First-principles data

single gas-phase pair of neutral He and Br atoms, lowest electronic state found, relative to the separated-atom limit / scalar-relativistic LDA (remark: not checked against measurements) / pair interaction energy at an interatomic distance of 1.3 Å 5.198 eV / pair interaction energy at an interatomic distance of 1.4 Å 3.545 eV / pair interaction energy at an interatomic distance of 1.5 Å 2.395 eV / pair interaction energy at an interatomic distance of 1.6 Å 1.597 eV / pair interaction energy at an interatomic distance of 1.8 Å 0.671 eV / pair interaction energy at an interatomic distance of 2 Å 0.247 eV
single gas-phase pair of neutral Ga and Re atoms, lowest electronic state found, relative to the separated-atom limit / scalar-relativistic Hartree-Fock (remark: not checked against measurements) / pair interaction energy at an interatomic distance of 0.35 Å 8077.3 eV / pair interaction energy at an interatomic distance of 0.4 Å 5470.1 eV / pair interaction energy at an interatomic distance of 0.45 Å 3840.1 eV / pair interaction energy at an interatomic distance of 0.5 Å 2762.9 eV / pair interaction energy at an interatomic distance of 0.6 Å 1461.8 eV / pair interaction energy at an interatomic distance of 0.7 Å 797.1 eV
an isolated pair of neutral Mg and Lu atoms, lowest electronic state found, relative to the separate atoms / scalar-relativistic ωB97M-V (remark: not checked against measurements) / pair interaction energy at an interatomic distance of 0.25 Å 8134.5 eV / pair interaction energy at an interatomic distance of 0.3 Å 5185.2 eV / pair interaction energy at an interatomic distance of 0.35 Å 3433.3 eV / pair interaction energy at an interatomic distance of 0.4 Å 2372.1 eV / pair interaction energy at an interatomic distance of 0.45 Å 1693.2 eV / pair interaction energy at an interatomic distance of 0.5 Å 1232.0 eV
single gas-phase pair of neutral He and O atoms, lowest electronic state found, relative to the separated-atom limit / scalar-relativistic LDA (remark: not checked against measurements) / pair interaction energy at an interatomic distance of 0.05 Å 3432.0 eV / pair interaction energy at an interatomic distance of 0.07 Å 2214.3 eV / pair interaction energy at an interatomic distance of 0.1 Å 1349.5 eV / pair interaction energy at an interatomic distance of 0.125 Å 968.3 eV / pair interaction energy at an interatomic distance of 0.15 Å 724.2 eV / pair interaction energy at an interatomic distance of 0.2 Å 434.1 eV
single gas-phase pair of neutral V and Y atoms, lowest electronic state found, relative to the separated-atom limit / scalar-relativistic r²SCAN (remark: not checked against measurements) / pair interaction energy at an interatomic distance of 0.6 Å 868.3 eV / pair interaction energy at an interatomic distance of 0.7 Å 517.7 eV / pair interaction energy at an interatomic distance of 0.8 Å 308.2 eV
single gas-phase pair of neutral Na and P atoms, lowest electronic state found, relative to the separated-atom limit / scalar-relativistic ωB97M-V (remark: not checked against measurements) / pair interaction energy at an interatomic distance of 1.4 Å 9.790 eV / pair interaction energy at an interatomic distance of 1.5 Å 7.108 eV / pair interaction energy at an interatomic distance of 1.6 Å 5.159 eV / pair interaction energy at an interatomic distance of 1.8 Å 2.173 eV / pair interaction energy at an interatomic distance of 2 Å 0.347 eV / pair interaction energy at an interatomic distance of 2.2 Å -0.783 eV
single gas-phase pair of neutral Mn and Bi atoms, lowest electronic state found, relative to the separated-atom limit / scalar-relativistic LDA (remark: not checked against measurements) / pair interaction energy at an interatomic distance of 0.35 Å 7490.3 eV / pair interaction energy at an interatomic distance of 0.4 Å 5119.3 eV / pair interaction energy at an interatomic distance of 0.45 Å 3625.5 eV / pair interaction energy at an interatomic distance of 0.5 Å 2631.1 eV / pair interaction energy at an interatomic distance of 0.6 Å 1424.7 eV / pair interaction energy at an interatomic distance of 0.7 Å 803.3 eV
single gas-phase pair of neutral V and Zn atoms, lowest electronic state found, relative to the separated-atom limit / scalar-relativistic PBE0 (remark: not checked against measurements) / pair interaction energy at an interatomic distance of 0.6 Å 613.9 eV / pair interaction energy at an interatomic distance of 0.7 Å 351.3 eV / pair interaction energy at an interatomic distance of 0.8 Å 214.6 eV / pair interaction energy at an interatomic distance of 0.9 Å 135.6 eV / pair interaction energy at an interatomic distance of 1 Å 86.90 eV / pair interaction energy at an interatomic distance of 1.1 Å 55.91 eV
single gas-phase pair of neutral F and Te atoms, lowest electronic state found, relative to the separated-atom limit / scalar-relativistic r²SCAN (remark: not checked against measurements) / pair interaction energy at an interatomic distance of 1.1 Å 43.28 eV / pair interaction energy at an interatomic distance of 1.2 Å 23.81 eV / pair interaction energy at an interatomic distance of 1.3 Å 12.00 eV / pair interaction energy at an interatomic distance of 1.4 Å 4.924 eV / pair interaction energy at an interatomic distance of 1.5 Å 0.761 eV / pair interaction energy at an interatomic distance of 1.6 Å -1.613 eV
an isolated pair of neutral P and K atoms, lowest electronic state found, relative to the separate atoms / scalar-relativistic LDA (remark: not checked against measurements) / pair interaction energy at an interatomic distance of 0.45 Å 916.8 eV / pair interaction energy at an interatomic distance of 0.5 Å 685.1 eV / pair interaction energy at an interatomic distance of 0.6 Å 413.2 eV / pair interaction energy at an interatomic distance of 0.7 Å 270.9 eV / pair interaction energy at an interatomic distance of 0.8 Å 184.9 eV / pair interaction energy at an interatomic distance of 0.9 Å 124.4 eV
single gas-phase pair of neutral P and Ni atoms, lowest electronic state found, relative to the separated-atom limit / scalar-relativistic PBE0 (remark: not checked against measurements) / pair interaction energy at an interatomic distance of 1.8 Å -1.629 eV
single gas-phase pair of neutral N and Pt atoms, lowest electronic state found, relative to the separated-atom limit / scalar-relativistic r²SCAN (remark: not checked against measurements) / pair interaction energy at an interatomic distance of 0.5 Å 831.7 eV / pair interaction energy at an interatomic distance of 0.6 Å 456.7 eV / pair interaction energy at an interatomic distance of 0.7 Å 252.5 eV
single gas-phase pair of neutral Al and Au atoms, lowest electronic state found, relative to the separated-atom limit / scalar-relativistic PBE0 (remark: not checked against measurements) / pair interaction energy at an interatomic distance of 1.2 Å 48.93 eV / pair interaction energy at an interatomic distance of 1.3 Å 30.45 eV / pair interaction energy at an interatomic distance of 1.4 Å 18.57 eV / pair interaction energy at an interatomic distance of 1.5 Å 10.81 eV / pair interaction energy at an interatomic distance of 1.6 Å 5.693 eV / pair interaction energy at an interatomic distance of 1.8 Å 0.068 eV
single gas-phase pair of neutral Hf and Ta atoms, lowest electronic state found, relative to the separated-atom limit / scalar-relativistic r²SCAN (remark: not checked against measurements; lacks spin-orbit coupling, which matters here) / pair interaction energy at an interatomic distance of 1.1 Å 153.1 eV / pair interaction energy at an interatomic distance of 1.2 Å 93.12 eV / pair interaction energy at an interatomic distance of 1.3 Å 56.58 eV / pair interaction energy at an interatomic distance of 1.4 Å 33.52 eV / pair interaction energy at an interatomic distance of 1.5 Å 19.17 eV / pair interaction energy at an interatomic distance of 1.6 Å 10.38 eV
single gas-phase pair of neutral Mo and Sb atoms, lowest electronic state found, relative to the separated-atom limit / scalar-relativistic r²SCAN (remark: not checked against measurements) / pair interaction energy at an interatomic distance of 0.35 Å 8404.8 eV / pair interaction energy at an interatomic distance of 0.4 Å 5766.9 eV / pair interaction energy at an interatomic distance of 0.45 Å 4135.8 eV / pair interaction energy at an interatomic distance of 0.5 Å 3071.8 eV / pair interaction energy at an interatomic distance of 0.6 Å 1768.1 eV / pair interaction energy at an interatomic distance of 0.7 Å 1025.7 eV
an isolated pair of neutral La and Os atoms, lowest electronic state found, relative to the separate atoms / scalar-relativistic CCSD(T) (remark: not checked against measurements) / pair interaction energy at an interatomic distance of 0.4 Å 8957.1 eV / pair interaction energy at an interatomic distance of 0.9 Å 517.9 eV / pair interaction energy at an interatomic distance of 1 Å 318.8 eV
single gas-phase pair of neutral Ne and Co atoms, lowest electronic state found, relative to the separated-atom limit / scalar-relativistic MP2 (remark: not checked against measurements; less sure, as one determinant describes the pair poorly) / pair interaction energy at an interatomic distance of 1.6 Å 2.854 eV / pair interaction energy at an interatomic distance of 1.8 Å 1.301 eV
an isolated pair of neutral F atoms, lowest electronic state found, relative to the separate atoms / scalar-relativistic LDA (remark: not checked against measurements) / pair interaction energy at an interatomic distance of 0.7 Å 53.62 eV / pair interaction energy at an interatomic distance of 0.8 Å 26.07 eV / pair interaction energy at an interatomic distance of 0.9 Å 11.42 eV / pair interaction energy at an interatomic distance of 1 Å 3.642 eV / pair interaction energy at an interatomic distance of 1.1 Å -0.410 eV / pair interaction energy at an interatomic distance of 1.2 Å -2.399 eV
single gas-phase pair of neutral Kr and Xe atoms, lowest electronic state found, relative to the separated-atom limit / scalar-relativistic ωB97M-V (remark: the same calculation in r2SCAN missed its lab check on noble gases' repulsion below 80 eV) / pair interaction energy at an interatomic distance of 0.3 Å 11288.1 eV / pair interaction energy at an interatomic distance of 0.35 Å 7720.5 eV / pair interaction energy at an interatomic distance of 0.4 Å 5327.9 eV / pair interaction energy at an interatomic distance of 0.45 Å 3785.6 eV / pair interaction energy at an interatomic distance of 0.5 Å 2789.2 eV / pair interaction energy at an interatomic distance of 0.6 Å 1627.6 eV
an isolated pair of neutral K and Kr atoms, lowest electronic state found, relative to the separate atoms / scalar-relativistic Hartree-Fock (remark: not checked against measurements) / pair interaction energy at an interatomic distance of 0.25 Å 7560.0 eV / pair interaction energy at an interatomic distance of 0.3 Å 4937.0 eV / pair interaction energy at an interatomic distance of 0.35 Å 3420.6 eV / pair interaction energy at an interatomic distance of 0.4 Å 2472.3 eV / pair interaction energy at an interatomic distance of 0.45 Å 1771.6 eV / pair interaction energy at an interatomic distance of 0.5 Å 1285.5 eV
single gas-phase pair of neutral Rb and Ag atoms, lowest electronic state found, relative to the separated-atom limit / scalar-relativistic CCSD(T) (remark: not checked against measurements) / pair interaction energy at an interatomic distance of 1.6 Å 15.60 eV / pair interaction energy at an interatomic distance of 1.8 Å 6.670 eV / pair interaction energy at an interatomic distance of 2 Å 2.535 eV / pair interaction energy at an interatomic distance of 2.2 Å 0.491 eV / pair interaction energy at an interatomic distance of 2.4 Å -0.588 eV / pair interaction energy at an interatomic distance of 2.6 Å -1.167 eV
single gas-phase pair of neutral Cu and Ba atoms, lowest electronic state found, relative to the separated-atom limit / scalar-relativistic ωB97M-V (remark: not checked against measurements) / pair interaction energy at an interatomic distance of 0.3 Å 9643.7 eV / pair interaction energy at an interatomic distance of 0.35 Å 6490.2 eV / pair interaction energy at an interatomic distance of 0.4 Å 4550.0 eV / pair interaction energy at an interatomic distance of 0.45 Å 3197.2 eV / pair interaction energy at an interatomic distance of 0.5 Å 2286.6 eV / pair interaction energy at an interatomic distance of 0.6 Å 1261.7 eV
single gas-phase pair of neutral Be and Ti atoms, lowest electronic state found, relative to the separated-atom limit / scalar-relativistic MP2 (remark: not checked against measurements) / pair interaction energy at an interatomic distance of 0.07 Å 11169.1 eV / pair interaction energy at an interatomic distance of 0.1 Å 6603.3 eV / pair interaction energy at an interatomic distance of 0.125 Å 4652.3 eV / pair interaction energy at an interatomic distance of 0.15 Å 3450.2 eV / pair interaction energy at an interatomic distance of 0.2 Å 2072.3 eV / pair interaction energy at an interatomic distance of 0.25 Å 1321.5 eV
single gas-phase pair of neutral Sc and W atoms, lowest electronic state found, relative to the separated-atom limit / scalar-relativistic Hartree-Fock (remark: not checked against measurements) / pair interaction energy at an interatomic distance of 0.7 Å 640.1 eV / pair interaction energy at an interatomic distance of 0.8 Å 377.5 eV / pair interaction energy at an interatomic distance of 0.9 Å 228.5 eV